When CaNbO₂S (space group P4/mmm) is calculated with DFT-PBE, the C33 is 185.2 GPa, the C44 is 21.96 GPa and the ν_H is 0.310.
We ran DFT-PBEsol on Pt3Zn3Ge2 (space group R3m) and found that its computed band gap is 0.0 eV.
When ScGe₂SbTe₅ (space group P3m1) is calculated with GW (G₀W₀@PBEsol), the computed band gap is 0.6 eV.
We ran DFT (r2SCAN) on Co2Pt3Si10 (space group I4/mmm) (+2.4% biaxial strain in the (001) plane) and found that its density of states within about 0.4 eV of the Fermi energy is 0.167 states/eV per atom, its energy difference ΔE with respect to the unstrained lattice is 8.502 meV atom⁻¹ and its average in-plane stress (σ_xx + σ_yy)/2 (tensile > 0) is 3.759 GPa.
We ran SevenNet-0 (machine-learned potential) on TaNbC₂ (space group P4/mmm) and found that its Hill shear modulus is 133.9 GPa, its VRH Young's modulus is 350.8 GPa, its C11 is 474.3 GPa, its C12 is 290.0 GPa, its C13 is 156.3 GPa and its C33 is 612.3 GPa.
When a sheet of In2SeS is calculated with DFT (LDA), the computed band gap is 1.6 eV.
We ran DFT (LDA) on YAl₅N₆ (space group P3m1) (ε_biax = +3% in the (112̄0) plane) (remark: doubtful) and found that its CBM effective mass is 1.11 m₀.
When Ga₄NP₂As (space group R3m) is calculated with GFN1-xTB (tight binding), the atomic volume is 21 Å³/atom.
When SiGe (space group P6₃mc) (biaxially strained by -4.5% in the (0001) plane, cell otherwise fixed) is calculated with DFT (LDA), the softest optical mode frequency at q = 0 (negative if unstable) is 51.68 1/cm.
When Al₄B₃P₇ (space group Cm) (ε_biax = -0.5% in the (001) plane) is calculated with HSE06@PBE, the computed band gap is 1.5 eV.
We ran DFT (LDA) on YGaN2 (space group P-4m2) and found that its harmonic average of the effective mass of holes over crystal directions is 1.366 m₀.
We ran DFT (LDA) on HgPNI₂ (space group Amm2) (at a pressure of 2 GPa) (remark: doubtful: the k-points may have missed a band edge, or a crossing of bands) and found that its CBM effective mass is 0.66 m₀.